{"compound": "Si(100)-(2×1) slab with one OH at the same end of every dimer in a row and one H at the opposite end", "system": "N atom (in a molecule with no bond to the surface; bonded to C and N; accepting an H bond from O) of intact adsorbed 1,2,4-triazole, adsorption density 0.85 nm⁻²", "method": "r²SCAN ΔSCF on r²SCAN+rVV10 geometries", "remark": "not checked against measurements; the surface is metastable, as it has a lower form", "core-level N 1s binding-energy shift (relative to N bonded to C and N in gaseous triazole) [eV]": -1.15, "initial-state part of the N 1s shift (relative to N bonded to C and N in gaseous triazole) [eV]": 0.37, "final-state (screening) part of the N 1s shift (relative to N bonded to C and N in gaseous triazole) [eV]": -1.52}
{"compound": "Fe_Mo-V_Se defect pair in a free-standing 2H-MoSe2 monolayer", "method": "dielectric-dependent range-separated hybrid r²SCAN", "remark": "such values missed their lab check", "transition level above valence band (-1/-2) [eV]": 2.29, "transition level below conduction band (-1/-2) [eV]": 0.15, "transition level relative to the vacuum level (-1/-2) [eV]": -3.70}
{"compound": "gaseous CCl2I2", "system": "name: dichlorodiiodomethane", "method": "binary-encounter-Bethe (BEB) theory on G0W0 levels//ωB97X-D3(BJ)", "remark": "not checked against measurements", "electron energy at the peak of the ionization cross section [eV]": 60}
{"compound": "4H-silicon carbide", "system": "Gd substitutional on C (Gd_{C}), polytype 4H, C k-site, q = +2, 1 unpaired e⁻, Gd relaxed off-site, carrier scattering excluded, N_def = 1E20/cm³, directional avg.", "method": "PBEsol (partly with r²SCAN force constants) + T-matrix and Boltzmann transport", "remark": "the same calculation in r2SCAN missed its lab check on dopants that give free carriers; the defect's scattering is probably a little low; leaves out scattering by the defect's spin or reorientation; may not be converged in the phonon mesh; from a small supercell, whose images affect the defect strongly; rough, as its distortion may be an artifact of one k-point", "reduction of the lattice thermal conductivity at 300 K [%]": 82, "added thermal resistivity at 300 K [m K/kW]": 11}
{"compound": "ferroelectric lithium niobate", "system": "Ag substitutional on Nb (Ag_{Nb})", "method": "DD-RSH-CAM", "distance from the Ag atom to its nearest neighbour, O (charge -4) [Å]": 2.22, "displacement of the Ag atom from the lattice site (charge -4) [Å]": 0.08}
{"compound": "β-Ga2O3", "space_group": "C2/m", "system": "Cl on O's site next to S on O's site, charge +1, on the O site with 3 Ga at 1.84 to 1.94 Å, atom: S with 3 Ga at 2.18 to 2.29 Å and 2 O at 2.81 Å, part of the defect", "method": "PBEsol ΔSCF on r²SCAN geometries", "remark": "such values missed their lab check, which had only other elements", "core-level S 2p binding-energy shift (relative to S on O's site at charge 0) [eV]": 0.37}
{"compound": "SiH(CH3)3* dissociation into SiH(CH3)2* and CH3* on Cl-precovered Ru(0001) (5.9 Cl/nm²)", "system": "cell cross-section 1.02 nm^2", "method": "rev-vdW-DF2", "remark": "this method missed its lab check on clean surfaces' barriers; the barrier may be too high, as the path starts above the reactants' lowest state; only an estimate, as no saddle converged", "activation barrier from the adsorbed reactant [eV]": 0.67}
{"compound": "pristine Rh(111) slab", "system": "band of the Rh-C stretch of C bonded to Ni, O and Rh (mixed with the skeletal bend at Ni bonded to three C and three Rh; one mode per cell) at the reacting site after the step Ni(CO)4 → Ni(CO)3* + CO*, supercell cross-section 1.0 nm²", "method": "PBEsol", "remark": "the product may have lower forms", "mean length of the stretching bonds [Å]": 1.928}